First-principles data

crystal	symmetry	method	total magnetic moment per atom [μB per atom]	measured
TiVO4	Cmmm, orthorhombic	vdW-DF2	0.2	-
spinel FeCr2S4	Fd-3m, cubic	r2SCAN meta-GGA	0.3	saturation moment per atom 0.214 μB (spinel)